Calculated properties

According to rev-vdW-DF2, the sublimation Ti2(OiPr)6Cl2(s) → Ti2(OiPr)6Cl2(g) (molecular crystal, space group P43212, 4 formula units per primitive cell) (remark: this method missed its lab check on differences between like compounds) has a ZPE correction to the sublimation energy of -1.6 kJ mol⁻¹.
At the RPBE//rev-vdW-DF2 level, the Si2Cl6* → SiCl2SiCl3* + Cl* step on Si-terminated t-MoSi2(112) at a CO precoverage of 8.1 nm⁻² (1.24 nm² cell) (remark: the layer has a lower arrangement that the search missed; the surface itself rearranges; the layer rearranges into a lower form than its reference; may include a further rebuilding of the surface; only an estimate, as no saddle converged) shows a transition-state energy referenced to the vapor-phase reactant of 1.88 eV.
According to HSE06, the tetragonal polymorph of HfO2 (P42/nmc) with 12.5% of its cation sites taken by Sc and 6.25% by W (stress-free, one quasi-random Hf26Sc4W2O64 cell) (remark: not checked against measurements; the tetragonal cell is distorted, and is tetragonal only on average) has a mean optical dielectric constant of 4.48.
According to r2SCAN+rVV10, the reaction O-H* + WF6 → O-WF5* + HF (first ligand exchange) on hydroxyl-covered β-Ga2O3(010) surface bearing 5.8 terminal and 5.8 bridging OH groups nm⁻² (1.37 nm² cell) (remark: not checked against measurements) has an E(separated products) − E(separated reactants) of -0.49 eV, a best-site reaction energy including product desorption, from separated reactants to separated products (best of the sites found) of -0.90 eV, an energy of reaction from isolated reactants to adsorbed products, before any product desorbs of -1.05 eV and an energy cost of desorbing the gaseous product from the surface of 0.55 eV.